r2SCAN meta-GGA gives CaO8SrW2 (I-4m2) an electron mass (in the ab plane) of 1.3 m_e and an electron mass (along c) of 1.1 m_e.
r2SCAN meta-GGA gives F10NaSr4 (C2/m) an electron mass (along a) of 32 m_e and an electron mass (along b) of 43 m_e.
r2SCAN meta-GGA gives Mn(IO3)2 (manganese(II) iodate) (P2_1) an electron mass (at 3° from the normal to the bc plane) of 3.3 m_e and an electron mass (across that direction) of 1.5 m_e.
r2SCAN+rVV10 predicts that Sn2P2Se6 (tin selenohypodiphosphate) (Pc) has an electron mass (at 9° from the normal to the bc plane) of 0.33 m_e, an electron mass (along b) of 1.3 m_e and an electron mass (at 9° from c) of 1.6 m_e.
r2SCAN+rVV10 predicts that C8H21O4PS (P-1) has an electron mass (at 3° from [01−1]) of 1.8 m_e, an electron mass (at 5° from [011]) of 2.9 m_e and an electron mass (at 5° from the normal to the bc plane) of 8.1 m_e.
r2SCAN meta-GGA gives CsO6PuU (Imma) an electron mass (along a) of 18 m_e.
r2SCAN meta-GGA gives Sn21O6(OH)14Cl16 (R32) an electron mass (in the ab plane) of 5.6 m_e and an electron mass (along c) of 1.4 m_e.
r2SCAN+U predicts that BaF6MgNi (P-31c) has an electron mass (in the ab plane) of 26 m_e.
r2SCAN+U+rVV10 predicts that Cl6CsHgNi (C2) has an electron mass (along b) of 9.5 m_e and an electron mass (along a) of 19 m_e.
r2SCAN+rVV10 gives BaCs2Pb2Se4 (C2/m) an electron mass (along b) of 0.18 m_e, an electron mass (normal to the ab plane) of 0.58 m_e and an electron mass (along a) of 2.4 m_e.
r2SCAN meta-GGA gives CuO9P3 (P2_12_12_1) an electron mass (along c) of 5.7 m_e, an electron mass (along a) of 44 m_e and an electron mass (along b) of 48 m_e.
r2SCAN+rVV10 predicts that B2O6TiTl2 (R-3m) has an electron mass (in the ab plane) of 1.2 m_e and an electron mass (along c) of 26 m_e.
r2SCAN meta-GGA predicts that DyK3O7Si2 (P6_3/mcm) has an electron mass (in the ab plane) of 0.62 m_e and an electron mass (along c) of 0.52 m_e.
r2SCAN meta-GGA gives Cs3Sm(PO4)2 (P-3m1) an electron mass (in the ab plane) of 0.68 m_e and an electron mass (along c) of 0.66 m_e.
r2SCAN+rVV10 gives Ag8SnTe6 (Pmn2_1) an electron mass (along a) of 0.21 m_e, an electron mass (along c) of 0.21 m_e and an electron mass (along b) of 0.23 m_e.
r2SCAN+rVV10 gives C6H13NO2 (P1) an electron mass (at 17° from [110]) of 4.3 m_e and an electron mass (at 26° from [1−11]) of 27 m_e.
r2SCAN+rVV10 gives Nb3SeI3Br3Cl (P3m1) an electron mass (in the ab plane) of 4.7 m_e and an electron mass (along c) of 1.1 m_e.
r2SCAN+rVV10 predicts that Cl3PrY (C2/m) has an electron mass (along b) of 1.0 m_e, an electron mass (at 5° from c) of 1.8 m_e and an electron mass (at 5° from the normal to the bc plane) of 11 m_e.
r2SCAN meta-GGA predicts that CuLa3O2S3 (Pnma) has an electron mass (along b) of 0.57 m_e, an electron mass (along a) of 3.4 m_e and an electron mass (along c) of 5.2 m_e.
r2SCAN+rVV10 gives Au2Br5Li (P1) an electron mass (at 19° from [1−10]) of 0.79 m_e, an electron mass (at 5° from c) of 3.8 m_e and an electron mass (at 15° from the normal to the bc plane) of 11 m_e.
r2SCAN+U gives Cl4LiU (I4_1/a) an electron mass (in the ab plane) of 36 m_e and an electron mass (along c) of 17 m_e.
r2SCAN+rVV10 predicts that AsTe2Tl (R3m) has an electron mass (in the ab plane) of 0.24 m_e and an electron mass (along c) of 0.13 m_e.
r2SCAN meta-GGA predicts that K3MnN3 (C2/m) has an electron mass (at 15° from [101]) of 2.1 m_e, an electron mass (at 8° from [10−1]) of 3.1 m_e and an electron mass (along b) of 7.0 m_e.
r2SCAN meta-GGA gives GeNpO5Rb (C2/c) an electron mass (at 8° from c) of 4.2 m_e, an electron mass (at 8° from the normal to the bc plane) of 6.4 m_e and an electron mass (along b) of 18 m_e.